We ran SevenNet-l3i5 (machine-learned potential) on HgTa2O6 (space group #136) (ε_biax = +3% in the (001) plane, all other strains zero) and found that its ΔE vs. the undeformed cell is 26.48 meV atom⁻¹ and its half-trace of the in-plane stress tensor (compression negative) is 9.923 GPa.